Crystal; Case; Functional; Remark; Result
NH₂-functionalized α-cristobalite SiO₂(101) (4.9 groups/nm²); "surface N atom (bonded to H and Si, and to Al of the adsorbate; 0.1 Å below the adsorbate-free surface's top heavy atom) beside the adsorbed product of the step N-H* + AlMe2(OiPr) → N-AlMe(OiPr)* + CH4, coverage 0.61 per nm²"; HSE06 ΔSCF on r²SCAN+rVV10 geometries; "its lab check passed, but had no case like this; one of several forms of this termination; the surface is metastable, as it has a lower form; the product may have lower forms"; EB(N 1s) (adsorbate-free surface E_vac = 0, calibrated to one experimental line) 401.59 eV
bare TiN(100); "N atom (in C4H12NSi; bonded to 2 C and Si, and to Ti of the surface) of the adsorbed product of the step SiH2(NEt2)2 → SiH2(NEt2)* + NEt2*, coverage 0.86 per nm²"; RPBE ΔSCF on r²SCAN+rVV10 geometries; "its lab check passed, but had no case like this; the program warned about the relaxation's electronic state; the product may have lower forms; the hole is probably overscreened in this small cell"; "N 1s core-level binding energy relative to EF (calibrated against one experimental peak) 399.95 eV; ΔBE(N 1s) vs. the substrate peak 2.73 eV"
hydroxylated monoclinic ZrO2(-111), with 4.5 bridging OH per nm²; N atom (bonded to 2 C and Si) of intact adsorbed SiH3(NiPr2), coverage 0.75 per nm²; r²SCAN ΔSCF on r²SCAN+rVV10 geometries; "its lab check passed, but had no case like this; a bond of the surface opens"; EB(N 1s) (adsorbate-free surface E_vac = 0, calibrated to one experimental line) 401.94 eV
amorphous InGaZnO₄ with 6.9 OH groups/nm²; N atom (bonded to 3 C, and to Zn of the surface) of intact adsorbed (3-dimethylaminopropyl)dimethylindium, coverage 0.86 per nm²; PBEsol ΔSCF on r²SCAN+rVV10 geometries; "its lab check passed, but had no case like this; one small patch, and a learned potential made the glass; the surface is metastable, as it has a lower form; partly dissociated, with a bond stretched by over 18%; a bond of the surface opens"; EB(N 1s) (adsorbate-free surface E_vac = 0, calibrated to one experimental line) 404.93 eV
hydroxylated m-HfO₂(1̄11) with terminal and bridging OH coverages of 2.3 and 2.3 nm⁻²; "N atom (in C10H24N3W; bonded to C and W, and to Hf of the surface) of the adsorbed product of the step O-H* + W(NtBu)2(NMe2)2 → O-W(NtBu)2(NMe2)* + HNMe2, coverage 0.76 per nm²"; HSE06 ΔSCF on r²SCAN+rVV10 geometries; "its lab check passed, but had no case like this; the product may have lower forms"; EB(N 1s) (adsorbate-free surface E_vac = 0, calibrated to one experimental line) 401.97 eV
pristine AlN (101̄0) facet; "surface N atom (bonded to 3 Al, and to Si of the adsorbate; 0.1 Å above the adsorbate-free surface's top heavy atom) beside reacted SiH3(NMe2) (split into C2H8NSi (on Al and N) and H (on Al)), coverage 1.08 per nm²"; r²SCAN ΔSCF on r²SCAN+rVV10 geometries; "its lab check passed, but had no case like this; other products may be lower"; "EB(N 1s) (adsorbate-free surface E_vac = 0, calibrated to one experimental line) 402.09 eV; ΔBE(N 1s) vs. the substrate peak 0.98 eV; initial-state N 1s chemical shift referenced to the substrate signal 0.70 eV; final-state component of the N 1s CLS (referenced to the substrate line) 0.28 eV"